First-principles data

triclinic TaLa3O7 (P-1) by r2SCAN → bulk modulus 148 GPa
SmB2C2 (P4/mbm) by r2SCAN → wavelength (dip in reflectance) 470 nm, reflectance (dip in reflectance) 19 %
triclinic Fe2CaRbI8 (P1), 57Fe Mössbauer spectrum by r2SCAN+rVV10 → mean isomer shift against α-iron 0.51 mm/s
hexagonal Ru3PrB2 (P6/mmm) by r2SCAN → interband ε2 (3 eV) 16, interband ε2 (5 eV) 6.6